Calculated properties

Task: estimate the HSEsol result for a Co-on-Cu substitution in Cu2HgSiSe4 (#31) (sublattice concentration 1/8).
Answer: calculated E_LUMO − E_HOMO 0.548 eV, net spin magnetic moment per cell 2 μ_B and highest spin magnetic moment among all atomic sites 1.897 μ_B

Task: estimate the HSE06 hybrid DFT result for NbW2ReSe8 (Imm2).
Answer: calculated largest energy gap near the Fermi level 1.237 eV and calculated E_LUMO − E_HOMO 1.237 eV

Task: estimate the MS-B86bl result for a neutral Pd-site vacancy in V6CoPd (#200) (32-atom simulation cell).
Answer: average DOS within approximately ±0.4 eV of the Fermi level 1.179 states/eV per atom

Task: estimate the PBEsol+D3(BJ) result for GeSi7 (#166) (biaxially strained by +0.8% in the (0001) plane ({111} in cubic notation)).
Answer: average DOS within approximately ±0.4 eV of the Fermi level 0.462 states/eV per atom

Q: What does r2SCAN-L give for the (101) surface of Rh4Ni (I4/m) (9.4 Å film) (remark: doubtful: it includes the strain energy of another functional's geometry)?
A: The surface energy γ is 2.46 J/m².

Q: What does r2SCAN meta-GGA give for a S-on-P substitution (next to 3 Ga and 1 In) in In4Ga4P3As5 (#156) (sublattice concentration 1/9)?
A: The substitution energy E_sub is 0.23 eV.

Q: What does SevenNet-l3i5 (machine-learned potential) give for a Ga-on-Au substitution in Mg2YAu2 (#139) (sublattice concentration 1/10)?
A: The substitution energy E_sub is 0.66 eV.

Q: What does HISS+SOC give for an IrPtSi(110) slab (#216) (8.0 Å thin film)?
A: The calculated E_gap is 0.00 eV.

Task: estimate the DFT (PBEsol) result for a P-on-Si substitution in GeSiCSn (#26) (sublattice concentration 1/8).
Answer: substitution energy E_sub 0.66 eV

Q: What does r2SCAN meta-GGA give for a Pd-on-Cu substitution in MgYCu2 (#225) (12.5% Pd doping)?
A: The average DOS within approximately ±0.4 eV of the Fermi level is 0.600 states/eV per atom.

Q: What does AM05 give for PdAuAg4 (C2/m)?
A: The average DOS within approximately ±0.2 eV of the Fermi level is 0.268 states/eV per atom.

Q: What does HSE06 hybrid DFT give for FeCoPdNi (#99) (remark: doubtful: it includes the strain energy of another functional's geometry)?
A: The ΔH_f is -0.16 eV atom⁻¹.